DFT-r2SCAN gives Cu on Ru's site in Ru2Al3 [I4/mmm] a Bader charge on Cu of -1.00 e, a local magnetic moment on Cu of 0 μ_B, a trace of the relaxation volume tensor of 0.2 Å^3, a d_min(Cu-Al) of 2.58 angstrom and a d_min(Cu-Ru) of 2.86 angstrom.
DD-PBE0 on HSE06 geometries predicts that F on O's site next to Si on Hf's site in HfSiO4 [I41/amd] (charge +2, spin 1/2, about C1 symmetry, nucleus: F with 1 Si at 1.64 Å and 1 Hf at 2.47 Å, part of the defect, 2.82 Å from the atom with the most spin) has an isotropic ¹⁹F hyperfine coupling constant of -8.15 MHz, an anisotropic ¹⁹F hyperfine constant b (A∥ = a + 2b) of 2.83 MHz and a local spin population from Voronoi analysis of -0.001 electrons.
r2SCAN molecular dynamics predicts that a primary Al recoil in AlSb [No. 216] (E_recoil = 9.95 eV, single run, T = 0 K, N = 144 atoms, CN = 4 (Sb), PKA direction [-1 1 0.2], 43° off the PKA→Sb bond vector, impact parameter b = 0.6 Å to Al 4.3 Å ahead) has a potential energy increase ΔU with respect to the ideal lattice after 3.98 fs of 0.42 eV, a potential energy increase ΔU with respect to the ideal lattice after 5.35 fs of 0.73 eV, a potential energy increase ΔU with respect to the ideal lattice after 8.15 fs of 1.58 eV, a potential energy increase ΔU with respect to the ideal lattice after 11.1 fs of 2.57 eV, a potential energy increase ΔU with respect to the ideal lattice after 15.92 fs of 3.53 eV and a potential energy increase ΔU with respect to the ideal lattice after 24.42 fs of 2.98 eV.
RPBE on r2SCAN geometries predicts that the recoil ejection of SiBr from the surface of bare p(2×2) buckled-dimer (100) surface of silicon modified by adding 1.7 bromine atoms per square nanometer (T = 0 K, supercell area 1.18 nm², outward normal recoil of the whole SiBr species, with its Si atom 2.08 Å deeper than the topmost atom and 3 Si–Si bonds to the surface) (remark: the same calculation in r2SCAN missed its lab check on differences between elements' cohesive energies) has an E_removal (neutral SiBr to infinite separation, unrelaxed) of 5.12 eV.
DFT-r2SCAN gives Sᵢ diffusion in rutile GeO₂ [No. 136] (path: the lowest for long-range travel along one line, charge 0) (remark: not checked against measurements) a migration barrier Em of 0.80 eV.
PBEsol on r2SCAN geometries gives substitutional Ru on the Ti site in amorphous Ti₄₂Si₈N₅₀ (averaged over sites) (remark: not checked against measurements; a learned potential made the glass; some hops don't start from their lowest state; some hops differ from the host atom's; sites were chosen for an easy hop of the host's atom) an E_bind to an adjacent Ti vacancy (> 0 for attraction) of 0.10 eV.
DFT-HSE06 predicts that F on O's site next to a vacancy of O in cubic Sc2O3 [Ia-3] (in the lowest form on its migration path) (remark: the pair may not be bound; a rival form or path lies close; not checked against measurements) has a V_rel (q = +3, EF = VBM) of 5.2 Å^3 and a relaxation volume of the defect with charge +3, electron chemical potential at the CBM of 9.1 Å^3.
binary-encounter-Bethe (BEB) theory on G0W0 levels//ωB97X-D3(BJ) gives gaseous InHEt (name: ethylhydridoindium) (remark: not checked against measurements) an electron-impact TICS at 50 eV of 11.1 Å², an electron-impact TICS at 70 eV of 11.5 Å², an electron-impact TICS at 100 eV of 11.1 Å², an electron-impact TICS at 200 eV of 8.82 Å², an electron-impact TICS at 500 eV of 5.27 Å² and an electron-impact TICS at 1000 eV of 3.23 Å².
r2SCAN+rVV10 gives the reaction Zr* + 4 F* + 2 NH3(g) → ZrF2(NH2)2(g) + 2 HF(g) at the added Zr atom (originally bonded to 6 F) on β-ZrF₄(100) bearing one additional ZrF₄ unit (lateral cell area of 1.54 nm²) (remark: this method missed its lab check on which materials etch) an overall reaction energy per atom removed of 4.59 eV.
rev-vdW-DF2 predicts that the reaction CHCHCCHC* → CHCCHC* + CH* on Ir(100) has a C–C distance at the transition state (breaking bond) of 2.03 angstrom, an imaginary frequency of the transition state (magnitude, rigid slab) of 384 cm-1, a net atomic Bader charges summed over the adsorbate in the transition state of -0.76 e and a change in forward activation energy on including zero-point energy of -0.09 eV.
RPBE on r2SCAN geometries predicts that Liᵢ diffusion in NbB₂ [No. 191] (remark: not checked against measurements) has an in-plane migration barrier, (001) plane of 0.42 eV, a barrier to long-range 3D migration of 1.39 eV, a highest saddle-point energy along the Li diffusion path relative to bulk Li of 6.54 eV, an energy of the true interstitial relative to the lowest-energy configuration, in which it occupies a host site of 0.13 eV and a diffusion barrier between interstitial sites, excluding paths that rest on a host atom's site of 0.30 eV.
DD-r2SCAN predicts that a pair made of an O-site vacancy and Zn-site Ga in wurtzite ZnO [No. 186] (spin state with total moment 1 μB for defect charge +2 and 0 μB for defect charge +1) (remark: one charge is never the lowest (negative U); the pair isn't bound at some charges) has a configuration coordinate displacement ΔQ for the +2/+1 transition of 5.95 amu^½ Å and a maximum atomic displacement between charge states +2 and +1 of 0.41 angstrom.